Computed values

- Sr2Ni2As2N in C2/m, (010) surface, 5.9 Å film: HSE06 vacuum work function 3.82 eV
- Bi2SbTe in R-3m, (11-20) surface, 11.5 Å film: HSEsol (remark: doubtful) vacuum work function 4.35 eV
- monoclinic PdAgS4 in P2/c, (010)-oriented surface, 11.6-Å-thick slab: r²SCAN vacuum work function 5.27 eV
- Hf2WTiO8 in Cmm2, (010) surface, 10.1 Å film: HISS (remark: doubtful: the run may have ended in a false, metastable or unconverged electronic or spin state) vacuum work function 4.74 eV
- triclinic VGa2Al8 in P-1, (001)-oriented surface, 13.9-Å-thick slab: GGA-PBEsol vacuum work function 4.34 eV
- TiMnIrZn in F-43m, (110) surface, 6.3 Å film: mBEEF (remark: doubtful) vacuum work function 4.58 eV
- monoclinic VPd2NiGe2 in P21/m, (100)-oriented surface, 6.2-Å-thick slab: HSEsol vacuum work function 4.73 eV
- orthorhombic Mg2InBi in Pmmn, (001)-oriented surface, 10.5-Å-thick slab: GGA-PBEsol vacuum work function 3.67 eV
- rock-salt silver monofluoride in Fm-3m, (001)-oriented surface, 7.3-Å-thick slab: GGA-PBEsol (remark: doubtful) vacuum work function 5.43 eV
- trigonal ZrRh3Zn2 in P-3m1, (10-10)-oriented surface, 3.8-Å-thick slab: HSE03 vacuum work function 4.02 eV
- cubic PdCuZnAl in F-43m, (110)-oriented surface, 6.3-Å-thick slab: r²SCAN (remark: doubtful: the k-mesh, or the interpolation on it, may be too coarse) vacuum work function 4.78 eV
- monoclinic Zr3Cr2N5 in C2/m, (100)-oriented surface, 13.1-Å-thick slab: HSE06 vacuum work function 4.20 eV
- ordered W0.5Mo0.5SSe, S-site As (As_S) (next to 2 Mo and 1 W) in a sheet, 1-in-12 replacement: N12 (remark: doubtful) vacuum work function 4.87 eV
- La3Pd2Si2N3 in I4/mmm, (100) surface, 7.7 Å film: r²SCAN vacuum work function 2.86 eV
- monoclinic V3Co7 in C2/m, (100)-oriented surface, 12.4-Å-thick slab: GGA-PBEsol (remark: doubtful) vacuum work function 4.09 eV
- trigonal Pt2AuZn7 in P3m1, (11-20)-oriented surface, 6.4-Å-thick slab: r²SCAN vacuum work function 4.52 eV
- monoclinic PdAu2Zn6 in C2/m, (100)-oriented surface, 16.7-Å-thick slab: HSE06 vacuum work function 4.13 eV
- cubic MgScRhPd in F-43m, (110)-oriented surface, 11.2-Å-thick slab: BLYP vacuum work function 3.23 eV
- Ta3Mo5 in I4mm, (100) surface, 9.0 Å film: r2SCAN+SOC vacuum work function 4.59 eV
- monoclinic Pt2Pd3Zn2 in C2/m, (100)-oriented surface, 4.4-Å-thick slab: r²SCAN vacuum work function 4.78 eV
- tetragonal SrMg2Zn2 in I4/mmm, (100)-oriented surface, 13.3-Å-thick slab: GGA-PBEsol vacuum work function 3.40 eV
- ZrTaC2, (010) film, about 9 Å thick: LDA vacuum work function 3.86 eV
- hexagonal tricopper germanide in P63/mmc, (10-11)-oriented surface, 12.2-Å-thick slab: r²SCAN vacuum work function 4.51 eV [lab value: Cu3Ge (ε1 (orthorhombic), Pmmn): work function = 4.47 eV (film, epitaxial on c-plane sapphire, twinned, average over surface, KPFM)]
- V4C3 in R-3m, (11-20) surface, 4.3 Å film: HSE06 vacuum work function 3.91 eV